DFT results

| Formula | Space group | Method | Result |
|---|---|---|---|
| tetragonal CeNiTeO6 | P42nm | r2SCAN+U | modulus of rigidity (G) 57 GPa; Young's modulus (Y) 153 GPa |
| monoclinic Sr5Ti2N6 | C2/c | HSE06+D3 | volume per atom 18 Å3/atom |